An O atom (bonded to 3 In; to 4 In without the defect; 1.99 Å from the defect) at an O vacancy (charge +2; the missing O was bonded to 4 In; nearest metals In at 2.0 Å, In at 2.4 Å, In at 2.5 Å, In at 2.7 Å and In at 3.2 Å) in amorphous In2O3 was studied in r²SCAN (remark: not checked against measurements; a learned potential made the glass; includes a lasting rearrangement of the glass; without the cell's charged background, about 0.2 eV higher per unit of positive charge; with the core hole its sign may differ), where its ΔE_B(O 1s, initial state) with respect to the pristine-film O average equals -0.20 eV and its O 1s BE shift (initial state only, same atom, defective minus pristine) equals 0.01 eV.
Within B3LYP-D4/C-PCM, the intermediate in the aqueous cleavage of the Si-O bond of Si(OH)2F-OSiH3 (a cluster model of SiO2) by HO2⁻ (keeping its O-O bond) (3 further explicit waters, etchant at 1 mol/L, associative path; at this point: adduct) is found to have a Si–O distance to the leaving group of 1.669 Å.
A Co_Hf center in ordered Hf0.5Zr0.5O2 (space group Pc) (total spin moment of 4 μB in the -1 charge state and 3 μB in the -2 charge state) was studied in HSE (remark: such values missed their lab check), where its relaxation energy in charge state -1, from the equilibrium geometry of charge state -2 equals 1.00 eV, its Huang–Rhys factor S for relaxation in charge state -1 from the geometry of charge state -2 equals 22, its effective harmonic phonon energy of the q = -1 potential energy curve in the -1/-2 configuration coordinate diagram equals 39 meV, its relaxation energy in charge state -2, from the equilibrium geometry of charge state -1 equals 1.16 eV, its Huang–Rhys factor S for relaxation in charge state -2 from the geometry of charge state -1 equals 26 and its effective harmonic phonon energy of the q = -2 potential energy curve in the -1/-2 configuration coordinate diagram equals 38 meV.
substitutional Au on the Se site in freestanding 1T-PtSe2 monolayer was studied in HSE (remark: such sites, shapes and spins missed their lab check), where its overall spin moment when the charge is +1 equals 0.0 Bohr magnetons, its d_NN(Au–Pt), q = +1 equals 2.64 Å, its Bader charge of Au for the defect in charge state +1 equals 0.02 e, its overall spin moment when the charge is 0 equals 1 Bohr magnetons, its d_NN(Au–Pt), q = 0 equals 2.63 Å and its Bader charge of Au for the defect in charge state 0 equals 0.01 e.
Within r2SCAN+rVV10, the reaction Si-Si + H2O → Si-OH + H-Si of one molecule with one Si-Si bond in SiOₓ (amorphous, x = 1.75, cell formula Si40O70) (at one 2.29 Å bond picked for a low transition state and as typical, with the attacked Si bonded to 3 O and 1 Si, and the leaving Si to 3 O and 1 Si at angles of 100°, 109° and 120° to the bond, with the molecule beside it, before it reacts) (remark: the glass is a bond-switching model) is found to have a distance of the leaving Si from the Si under attack of 2.29 Å, a distance between the attacked Si and the O of the molecule of 2.39 Å, a d(O_molecule–H_transferred) of 0.97 Å and a d(Si_leaving–H_transferred) of 2.63 Å.
Within DD-PBE0, nitrogen substituting for oxygen in amorphous indium gallium zinc oxide (In:Ga:Zn = 1:1:2) (site: O, original first shell: 3 Zn at 1.96/1.97/2.12 Å + 1 In at 2.17 Å) (remark: a learned potential made the glass; not checked against measurements, and a related check on crystals missed; a single hole may be bound too weakly; one site in one model) is found to have a correlation energy U including structural relaxation of 0.98 eV.
the reaction CH2CCH* → CH2C* + CH* on Al/Sc-terminated Al3Sc(111) was studied in RPBE//rev-vdW-DF2, where its forward activation barrier from the adsorbed reactant equals 1.00 eV.
Within HSE06-D3(BJ)//r2SCAN+rVV10, the reaction CH2* → CH* + H* (decomposition of an adsorbed fragment; the group's H moves to a surface Si atom that is two bonds from its site) bridging the two atoms of one dimer (Si and Si) on otherwise bare Si0.5Ge0.5(001)-2×1 surface, biaxially strained by −2.0% to match the in-plane lattice of Si (2.36 nm² simulation cell) (remark: r2SCAN+rVV10 missed its lab check on barriers; one random arrangement of the alloy) is found to have an activation energy E_a of 2.56 eV and a barrier for the reverse reaction of 2.06 eV.
(1-ethyl-1,4-cyclohexadiene)(ethylbenzene)ruthenium adsorbed on a full inhibitor layer of acetic acid (bound by AcOH + NH2* → C2H3O2* + NH3; 4.3 per nm²) on NH2/NH-terminated amorphous Si3N4 (4.3 NH2/nm², 4.3 NH/nm²) (1.16 nm² periodic slab model) was studied in transition-state theory on rev-vdW-DF2//r2SCAN+rVV10 (remark: not checked against measurements; crowded by its periodic images; one patch of a glass that a learned potential made; the slab has a lower form; with estimated vibrations), where its Arrhenius desorption activation energy of the intact molecule at 250 °C equals 0.72 eV, its lg(k_des/s⁻¹), molecular desorption, T = 150 °C equals 10.5 and its lg(k_des/s⁻¹), molecular desorption, T = 250 °C equals 12.1.
gaseous Ti(NEt2) (name: (diethylamido)titanium) was studied in B2GP-PLYP-D3(BJ)//ωB97X-D3(BJ) (remark: the doublet is spin-contaminated, so the true gap may differ much; a ground state's spin is unsure; an electronic state is unsure), where its relative electronic energy of the doublet state (quartet = 0) equals 0.31 eV.
osmium monosilicide (space group Pm-3m) (Si-rich by 0.2 at.%) was studied in PBEsol + transition-state theory with r2SCAN vibrations (remark: the same calculation in r2SCAN missed its lab check on diffusion in compounds; a lower path may exist), where its activation energy for net-transport (not tracer) diffusion of Os at 300 °C equals 3.32 eV, its log10 of the mass-transport (non-tracer) diffusion coefficient of Os in cm²/s at 100 °C equals -53.0, its log10 of the mass-transport (non-tracer) diffusion coefficient of Os in cm²/s at 300 °C equals -37.3 and its log10 of the mass-transport (non-tracer) diffusion coefficient of Os in cm²/s at 400 °C equals -33.0.
Within r²SCAN, Al2O3 (space group R-3c) (corundum-type structure, in uniaxial strain normal to (11-20), lateral lattice held) (remark: not checked against measurements; approximate; only a few wavevectors were tested) is found to have an ideal strength (true stress, limited by elastic instability) of 40.6 GPa and an engineering strain at which the crystal first becomes unstable in tension of 12.2 %.
Within harmonic transition-state theory on optB88-vdW//rev-vdW-DF2, the decomposition of surface-bound CH3OH to surface-bound CH3O and hydrogen adatom on Ru(0001) (remark: the same calculation in rev-vdW-DF2 missed its lab check on barriers) is found to have a decadic logarithm of the forward rate coefficient in s⁻¹ at 200 °C of 6.6, a decadic logarithm of the forward rate coefficient in s⁻¹ at 300 °C of 7.7, a decadic logarithm of the forward rate coefficient in s⁻¹ at 400 °C of 8.5, a log10 of the reverse rate constant in s⁻¹ at 300 °C, per site at unit coverages of 1.8 and a log10 of the probability of reaction per surface impingement from the gas at 300 °C of -1.9.
the gas-phase DEA reaction WOCl3 + e⁻ → WOCl2⁻ + Cl was studied in r2SCAN-D4//ωB97X-D3(BJ) (remark: not checked against measurements), where its thermochemical threshold at 0 K equals 2.10 eV.
a shorted capacitor of polar (Pca21) Hf0.5Zr0.5O2 (001) between Mo(110) electrodes (8 cation planes thick, ordered alloy, bcc Mo strained to fit the film, abrupt single-domain model, polarization counted from cubic fluorite, with W in place of all the outermost cations and 1 O added for each outermost cation at its top interface, polarized toward the top interface) was studied in RPBE on r2SCAN+rVV10 geometries (remark: not checked against measurements), where its ΔΦ_Bn (top interface, vs. stoichiometric interface) equals -0.03 eV.
Within ωB97M-V//ωB97X-D3(BJ), the gas-phase dissociation Ge(dmamp)⁺ → Ge⁺ + dmamp (dmamp: 1-dimethylamino-2-methyl-2-propoxo) (remark: not checked against measurements) is found to have a dissociation energy (T = 0 K) of 6.77 eV.
Within r²SCAN, a Zn atom (neighbours O at 1.98, 2.06, 2.09 and 2.19 Å; H at 1.81 Å; nearest metal In at 3.15 Å; 1.81 Å from the defect) at interstitial H (charge -1; as H on metal; nearest metals Zn at 1.8 Å, In at 1.9 Å, Ga at 2.9 Å, Zn at 3.1 Å and In at 3.1 Å) in non-crystalline In–Ga–Zn oxide with [In]:[Ga]:[Zn] = 3:2:1 (remark: not checked against measurements; a learned potential made the glass; usually not the lowest form at this charge; without the cell's charged background, about 0.2 eV higher per unit of positive charge; with the core hole its sign may differ) is found to have a ΔE_B(Zn 1s, initial state) with respect to the pristine-film Zn average of 0.13 eV and a Zn 1s BE shift (initial state only, same atom, defective minus pristine) of 0.08 eV.
Within transition-state theory on PBEsol, a single Mo atom adsorbed on Al(100) (remark: the same calculation in r2SCAN+rVV10 missed its lab check on barriers; the adatom is metastable, as it's lower once it enters or rearranges the surface; functionals disagree on its spin; the prefactor is assumed, and may be tenfold off; only a scale, as the barrier is under 3 kT) is found to have an exchange rate per path with a surface atom at 250 °C of 1.3e+12 s⁻¹ and an exchange rate per path with a surface atom at 400 °C of 2.6e+12 s⁻¹.
a three-Ga-backed As dangling-bond trap near the HfO2-on-GaAs(110) interface (d = 1.1 Å from interface 2 into GaAs, lower GaAs(110)/HfO2 interface) was studied in HISS (remark: one site in one model; shallow levels aren't counted), where its lowest-energy charge state with the Fermi level at the GaAs valence band edge equals 0.00 e and its favored charge state under n-type-limit conditions, E_F = E_C of GaAs equals -1 e.
Within ωB97X-D3(BJ), gaseous Si(iPr)F3⁻ (doublet, anion of: trifluoro(isopropyl)silane) (remark: the ion is at best metastable) is found to have a min. Hirshfeld spin on one F atom of 0.03 and a max. Hirshfeld spin on any one F atom of 0.10.
Within RPBE//rev-vdW-DF2, H atom transfer from adsorbed CH3CHCH2 to the Si-terminated TaSi2(10-12) surface, leaving CH3CHCH* (remark: not checked against measurements) is found to have a reaction energy with each species adsorbed separately of -0.11 eV.
Within ωB97M-V//ωB97X-D3(BJ), the gas-phase ion-pair formation e⁻ + ZnCl(dmp) → Zn(dmp)⁺ + Cl⁻ + e⁻ (dmp: 3-dimethylaminopropyl) (remark: not checked against measurements) is found to have a thermochemical threshold at 0 K of 7.00 eV.
The reaction [S]* + Ta(NMe2)5 → NMe2* + [S]Ta(NMe2)4 (Ta(NMe2)5 = pentakis(dimethylamido)tantalum) at a full inhibitor layer of butanethiol (bound by BuSH → C4H9* + S* + ½ H2; 2.7 per nm²) on clean W(110) (1.48 nm² periodic slab model) was studied in r2SCAN+rVV10 (remark: not checked against measurements), where its apparent activation energy relative to the separated reactants equals 1.90 eV, its reaction barrier from the adsorbed state equals 2.86 eV and its ΔE, separated reactants → separated products equals 3.41 eV.
monoclinic (P21/c) HfO2 with Lu on 12.5% of the cation sites and compensating vacancies on 3.12% of the O sites (stress-free, one quasi-random Hf28Lu4O62 cell) was studied in GGA-PBEsol (remark: not checked against measurements), where its average high-frequency dielectric constant ε_∞ equals 4.80.
Within HSE06 on r2SCAN geometries, an O atom (bonded to 3 Ga; 2.78 Å from the defect) at interstitial H (charge -1; as a hydroxyl; nearest metals Ga at 2.3 Å, Ga at 2.6 Å, Ga at 2.7 Å, In at 2.8 Å and Ga at 3.1 Å) in amorphous In-Ga-O with In:Ga = 1:2 (remark: such values missed their lab check; a learned potential made the glass; metals trap two of the electrons, and in HSE06 such forms are almost never as stable as charge +1; includes a lasting rearrangement of the glass) is found to have an oxygen-17 quadrupolar coupling C_Q of 5.28 MHz.
The reaction C-H* + RuO4 → C-(RuO4·H)* at a full inhibitor layer of 1,3-dimethylimidazol-2-ylidene (bound by IMe + H* → C5H9N2*; 0.7 per nm²) on methylated a-SiO2 representing SiOCH, with surface densities of 2.8 nm⁻² for Si-CH3 and 1.4 nm⁻² for OH (cell footprint 1.45 nm², gas pressure set to 10 Pa) was studied in transition-state theory on optB88-vdW//r2SCAN+rVV10 (remark: not checked against measurements; an unconfirmed saddle; one patch of a glass that a learned potential made; the product can fall back, so it assumes a further step that takes 1 s; the slab may have a lower form; with estimated vibrations), where its log10 of the net rate per site in s⁻¹ at 150 °C, for this reaction in the absence of competing ones equals -7.6, its log10 of the net rate per site in s⁻¹ at 250 °C, for this reaction in the absence of competing ones equals -6.5 and its log10 of the net rate per site in s⁻¹ at 350 °C, for this reaction in the absence of competing ones equals -7.3.
Within r2SCAN+rVV10, one Li atom on free-standing monolayer 1H-MoS2 with two S vacancies, one in each face and as close as they can be (where it lands) (remark: this method missed its lab check) is found to have a distance from the sheet's mid-plane of 2.54 Å.
Cd-doped wurtzite ZnO with Cd on 4.17% of cation sites (fully relaxed, single Zn46Cd2O48 SQS, single domain) was studied in r2SCAN+rVV10, where its frozen-ion piezoelectric constant e33 equals -0.68 C m⁻², its ionic contribution to the piezoelectric coefficient e33 equals 2.03 C m⁻² and its clamped-ion elastic stiffness constant c33 equals 308 GPa.
The mean line of the regular O atoms inside the amorphous Al2O3 in a stack of Al2O3 on GaAs(001) (As-term.) was studied in PBEsol ΔSCF on HSE06 geometries (remark: one small model of the interface), where its O 1s CEBE relative to E_v of GaAs, calibrated using a single measured line equals 532.48 eV.
the gas-phase reaction SiCl3(CH2CH2CH3) + Si(OSiH3)3 → SiCl2(CH2CH2CH3) + SiCl(OSiH3)3 (second reactant: a molecular model of an E′ centre, which is a threefold Si with an unpaired electron; surface modeled: silica) was studied in PW6B95-D3(BJ)//ωB97X-D3(BJ) (remark: not checked against measurements), where its ΔH‡(298 K) relative to separated reactants on the doublet surface equals 31.5 kJ/mol.
The reaction SbH3(g) → SbH2* + H* (dissociative adsorption) at the two atoms of one dimer (bare Si and bare Si) on otherwise Cl-terminated Si(001)-(2×1) (computational cell spanning 2.36 nm^2) was studied in HSE06-D3(BJ)//r2SCAN+rVV10 with a ωB97M-V cluster correction (remark: not checked against measurements), where its binding energy of the reactant to the surface (negative if bound) equals -1.25 eV and its E_rxn of the product vs. separated reactants equals -2.92 eV.
the gas-phase silylation Ni(CH2CHCH2)Cp + SiH4 → Ni(SiH3)Cp + CH3CHCH2 was studied in transition-state theory with Eckart tunneling on r2SCAN-D4//ωB97X-D3(BJ) (remark: not checked against measurements; part of the path wasn't followed, so the barrier may be higher; needs a change of spin, so may be far slower), where its log10 of the high-pressure-limit rate constant (cm³ molecule⁻¹ s⁻¹) for the singlet pathway at 100 °C equals -21.9, its log10 of the high-pressure-limit rate constant (cm³ molecule⁻¹ s⁻¹) for the singlet pathway at 200 °C equals -19.9, its log10 of the high-pressure-limit rate constant (cm³ molecule⁻¹ s⁻¹) for the singlet pathway at 300 °C equals -18.6 and its log10 of the high-pressure-limit rate constant (cm³ molecule⁻¹ s⁻¹) for the singlet pathway at 400 °C equals -17.7.